DFT results

* α-Al2O3 (R-3c), Ge on Al's site next to La on Al's site, charge +2, spin 1/2, about C1 symmetry, nucleus: Al with 6 O at 1.78 to 2.03 Å, 1.99 Å from the atom with the most spin: r²SCAN on HSE06 geometries (remark: the isotropic part lacks core polarization) isotropic ²⁷Al hyperfine coupling a -11.5 MHz, axial ²⁷Al hyperfine coupling b (A∥ = a + 2b) 0.62 MHz
* HfZrO$_4$ (Pc, No. 7), yttrium–vacancy complex (YZr–VO), on the O site with 1 Hf + 2 Zr neighbours at a mean 2.11 Å, net spin 1 μB at charge 0 and 0 μB at charge -1, in a metastable form at charge -1: r²SCAN (remark: the pair isn't bound at some charges; the host also self-traps holes; such values missed their lab check) emission width at 0 K (hole capture at charge -1) 0.48 eV
* indium gallium oxide (amorphous, 1 In per 2 Ga), O atom (bonded to 1 In and 3 Ga; to 3 Ga without the defect; 3.55 Å from the defect) at an O vacancy (charge 0; the missing O was bonded to 1 In and 2 Ga; nearest metals Ga at 1.7 Å, In at 1.8 Å, Ga at 2.4 Å, Ga at 3.4 Å and Ga at 3.4 Å): r²SCAN (remark: not checked against measurements; a learned potential made the glass; it may ionize in a larger cell; with the core hole its sign may differ) initial-state O 1s binding-energy shift (relative to its element's mean in the defect-free film) 1.01 eV, initial-state O 1s binding-energy shift (relative to the same atom without the defect) 0.40 eV
* amorphous oxide with a metal composition of In:Ga:Zn = 1:3:2, O atom (bonded to 2 Ga and 2 Zn; 3.40 Å from the defect) at an O vacancy holding two H (charge +2; as one H on metal and a hydroxyl; the missing O was bonded to 2 Ga and 2 Zn; nearest metals Zn at 1.5 Å, Ga at 1.9 Å, Zn at 2.2 Å, Ga at 2.3 Å and Ga at 3.3 Å): HSE06 on r²SCAN geometries (remark: such values missed their lab check; a learned potential made the glass) quadrupole coupling C_Q of ¹⁷O 2.37 MHz